- TeSeO4 (C2221): MS-B86bl electron effective mass m* 1.20 m0
- triclinic H2AlCl5 (P1, #1): rVV10 electron effective mass m* 0.48 m0
- Hg3NCl3 (Pm): DFT-r2SCAN electron effective mass m* 0.21 m0
- Zn4S3Te (Cm): N12 electron effective mass m* 0.19 m0
- monoclinic Sr2Ca2IBr7 (Cm, #8): HLE17 (remark: doubtful) electron effective mass m* 1.43 m0
- rhombohedral CaBi2HfO6 (R3, #146): BEEF-vdW electron effective mass m* 0.93 m0
- orthorhombic SnGe2SiO8 (Cmmm, #65): DFT-r2SCAN electron effective mass m* 0.28 m0
- orthorhombic Ba3CaBe2N4 (Amm2, #38): DFT-r2SCAN electron effective mass m* 1.11 m0